Simulation summary

O interstitial at the asymmetric 70° (10 -6 -4 1)/(8 -6 -2 -9) grain boundary in hcp Ru, site ranked 26 of 137 from the most stable by a learned potential, 0.99 solute atoms per nm²
functional: DFT-PBEsol
remark: not checked against measurements
energy of segregation from the most favorable bulk Ru site (negative for exothermic segregation): -1.93 eV